Computed values

Ti2AlC MAX phase (space group P63/mmc) by LAK => net magnetization 0.00 Bohr magnetons per atom
monoclinic CrS by r2SCAN+rVV10 (remark: in its own antiferromagnetic order) => net magnetization 0.00 Bohr magnetons per atom
B2 ScIr (space group Pm-3m) by BEEF-vdW => net magnetization 0.00 Bohr magnetons per atom
CrB (space group #63) by RPBE => net magnetization 0.00 Bohr magnetons per atom
Fe2As (space group #129) by BLYP (remark: in its own antiferromagnetic order) => net magnetization 0.00 Bohr magnetons per atom
double perovskite Cs2NaFeCl6 by BEEF-vdW => net magnetization 0.50 Bohr magnetons per atom
Na7Co2O6 (space group #15) by BEEF-vdW (remark: in its own antiferromagnetic order) => net magnetization 0.00 Bohr magnetons per atom
rutile NiF2 by revPBE (remark: in its own antiferromagnetic order) => net magnetization 0.00 Bohr magnetons per atom